Calculated properties

According to r2SCAN+rVV10, Zr8P3S9 (R-3m) has a volume of 20.9 Å^3/atom.